Computed values

At the r²SCAN+rVV10 level, the band of the bend of CH bonded to two C and Hf (mixed with the C-C stretch of CH bonded to two C and Hf; the highest in wavenumber of 5 such; 4 modes per cell) at the reacting site after the step O-Hf(C5H5)2Cl* + H2O → O-Hf(C5H5)2(OH)* + HCl (earlier: HfCp2Cl2 binds at O-H and loses Cl as HCl) on alpha-cristobalite SiO$_{2}$ (101) surface carrying 4.9 × 10¹⁴ single silanols/cm² (1.6 nm² cell) (remark: not checked against measurements; the product may have lower forms) shows an IR intensity per cell with the field normal to the surface of 2.7 km/mol.

At the r²SCAN+rVV10 level, the band of the C-C stretch of CH3 bonded to C (mixed with the rock of CH3 bonded to C; the 3rd highest in wavenumber of 3 such; 4 modes per cell) at the reacting site after the step Si-H* + Hf(NEt2)4 → Si-Hf(NEt2)3* + HNEt2 on Si(100)-(2×1), with one H on each dimer atom (1.2 nm² cell) (remark: not checked against measurements; the product may have lower forms) shows an IR intensity per cell with the field normal to the surface of 1.7 km/mol.

At the GGA-PBEsol level, the band of the bend of CH bonded to two C and Pt (mixed with the bend of CH bonded to two C and Ir; the 3rd highest in wavenumber of 4 such; 2 modes per cell) at the reacting site after the step Pt(MeCp)Me3 → Pt(MeCp)Me2* + Me* on clean Ir(111) surface (1.0 nm² cell) (remark: not checked against measurements; other bonds also changed, which the equation doesn't show; the product may have lower forms) shows an IR intensity per cell with the field normal to the surface of 1.2 km/mol.

According to rev-vdW-DF2, the band of the skeletal bend at C bonded to three C and Ru (mixed with the C-C stretch of CH2 bonded to two C; antisymmetric Ru-C stretch of CH bonded to two C and Ru; the lower in wavenumber of 2 such; one mode per cell) at the reacting site after the step N-H* + Ru(EtCp)(dmpd) → N-Ru(EtCp)* + Hdmpd (dmpd = 2,4-dimethylpentadienyl) on β-Si3N4(0001) with 6.0 NH2 and 6.0 NH per nm² (1.5 nm² cell) (remark: not checked against measurements; the product may have lower forms) has an IR intensity per cell with the field normal to the surface of 0.2 km/mol.

According to rev-vdW-DF2, the band of the umbrella of CH3 bonded to In (2 modes per cell) at the reacting site after the step InMe3 → InMe2* + Me* on clean Rh(111) surface (1.0 nm² cell) (remark: not checked against measurements; the product may have lower forms) has an IR intensity per cell with the field normal to the surface of 18 km/mol.

According to rev-vdW-DF2, the band of the symmetric Ru-Si stretch of SiH bonded to three Ru (one mode per cell) at the reacting site before the step SiH3* → SiH2* + H* (earlier: SiH4 dissociates at its bond to H) on bare Ru(0001) (1.0 nm² cell) (remark: not checked against measurements; other bonds also changed, which the equation doesn't show) has an IR intensity per cell with the field normal to the surface of 3.0 km/mol.

At the rev-vdW-DF2 level, the band of the antisymmetric deformation of CH3 bonded to Si (6 modes per cell) at the reacting site after the step O-H* + SiMe3(NMe2) → O-SiMe3* + HNMe2 on OH-terminated amorphous InGaZnO$_{4}$ (6.9 OH nm⁻²) (1.2 nm² cell) (remark: not checked against measurements; one small patch, and a learned potential made the glass; the product may have lower forms) shows an IR intensity per cell with the field normal to the surface of 4.2 km/mol.

According to r²SCAN+rVV10, the band of the antisymmetric Hf-N stretch of N bonded to two C and Hf (mixed with the rock of CH3 bonded to N; symmetric N-C stretch of CH3 bonded to N; one mode per cell) at the reacting site after the step O-H* + Hf(NMe2)4 → O-Hf(NMe2)3* + HNMe2 on Ge(100)-(2×1) with coadsorbed OH and H (one pair per dimer, all OH along one edge of the dimer row) (1.3 nm² cell) (remark: not checked against measurements; the product may have lower forms) has an IR intensity per cell with the field normal to the surface of 0.0 km/mol.

At the rev-vdW-DF2 level, the band of the rock of CH3 bonded to three Mo (mixed with the Mo-C stretch of CH3 bonded to three Mo; the lower in wavenumber of 2 such; one mode per cell) at the reacting site after the step InMe3 → InMe2* + Me* on clean Mo(110) surface (1.1 nm² cell) (remark: not checked against measurements; the product may have lower forms) shows an IR intensity per cell with the field normal to the surface of 0.2 km/mol.

According to GGA-PBEsol, the band of the symmetric Si-C stretch of CH3 bonded to Si (mixed with the Al-O stretch of O bonded to three Al and Si; one mode per cell) at the reacting site after the step SiMe3(NMe2) → SiMe3* + NMe2* on α-Al$_{2}$O$_{3}$(0001) surface without adsorbates (1.4 nm² cell) (remark: not checked against measurements; other bonds also changed, which the equation doesn't show; the product may have lower forms; rough, from few k-points) has an in-plane IR intensity per cell (x + y) of 27 km/mol.

At the rev-vdW-DF2 level, the band of the Al-N stretch of NH2 bonded to Al and Hf (one mode per cell) at the reacting site before the step N-H* + N-Hf(NH2)3* → (N)2Hf(NH2)2* + NH3 (earlier: HfCl4 binds at N-H and loses Cl as HCl, then NH3 replaces the grafted group's Cl with NH2, releasing HCl (three times)) on saturated AlN(10-10) with one Al–NH$_{2}$ bond per topmost Al and one N–H bond per topmost N (0.9 nm² cell) (remark: not checked against measurements) shows an IR intensity per cell with the field normal to the surface of 0.2 km/mol.

At the rev-vdW-DF2 level, the band of the Hf-O stretch of O bonded to two Hf (mixed with the Hf-O stretch of OH bonded to two Hf; one mode per cell) at the reacting site before the step O-H* + O-HfCl3* → (O)2HfCl2* + HCl (earlier: HfCl4 binds at O-H and loses Cl as HCl) on OH-terminated amorphous HfO$_{2}$ (6.7 OH nm⁻²) (1.2 nm² cell) (remark: not checked against measurements; one small patch, and a learned potential made the glass; less sure, as it couples to atoms that were held) shows an IR intensity per cell with the field normal to the surface of 5.6 km/mol.